Computed values

Formula; Space group; Theory; ΔE_mix vs. Cm In₂Ga₃AlAs₆ and Cm In₂B₃AlAs₆ [meV atom⁻¹]
monoclinic AlAs₆B₂GaIn₂; No. 8; optB88-vdW; -10.83